Ga2SeS (P3m1) | GLLB-SC | calculated band gap E$_{g}$ 1.9 eV
CoZnTe2 (P3m1) | GGA-PBE | Fermi-surface average of v$_{F}$ 3.029 10⁵ m/s | largest on-site spin moment 1.707 Bohr magnetons